Calculated properties

1. metal-insulator-metal stack (amorphous SiO2, Ru(0001) electrodes, O excess of 1.1 atoms/nm²), Ru atom (bonded to 11 Ru at 2.55 to 2.75 Å; 2.6 Å from the defect's centre; 2.1 Å into the electrode from the electrode's outer plane) at a Ru vacancy (4.2 Å into the electrode from the electrode's outer plane) in a stack: LAK ΔSCF on r2SCAN geometries (remark: atoms' shifts narrowly missed their lab check; one small model of the interface) difference of the Ru 3d binding energy from that of gaseous RuO4 (the solid's counted from the Fermi level, and the gas's from the vacuum level) -15.30 eV, core-level Ru 3d binding-energy shift (relative to the mean line inside the electrode without the defect) -0.08 eV
2. Ru(0001)/a-HfO2/Ru(0001), Ru atom (bonded to 9 Ru at 2.54 to 2.75 Å and 1 Hf at 2.69 Å; in the electrode's outer plane) in a stack: r2SCAN ΔSCF (remark: atoms' shifts narrowly missed their lab check; one small model of the interface; the stack has a lower, rebuilt form) difference of the Ru 3d binding energy from that of gaseous RuO4 (the solid's counted from the Fermi level, and the gas's from the vacuum level) -15.65 eV, core-level Ru 3d binding-energy shift (relative to the mean line inside the electrode) -0.51 eV